{"formula": "hexagonal ZnPdBa", "sg": "P6̄m2, hexagonal", "xc": "DFT-r2SCAN", "resistivity times mean free path along worst axis [×10⁻¹⁶ Ω m²]": 27.3}
{"formula": "Nb2Ru3Ir3", "sg": "Pmmm", "xc": "DFT-r2SCAN", "resistivity times mean free path along worst axis [×10⁻¹⁶ Ω m²]": 9.47}
{"formula": "trigonal TaSeS", "sg": "P3m1, trigonal", "xc": "r2SCAN+rVV10", "resistivity times mean free path along worst axis [×10⁻¹⁶ Ω m²]": 64.6}
{"formula": "triclinic BiSn₃In₃", "sg": "P1̄, triclinic", "xc": "DFT-r2SCAN", "resistivity times mean free path along worst axis [×10⁻¹⁶ Ω m²]": 17.4}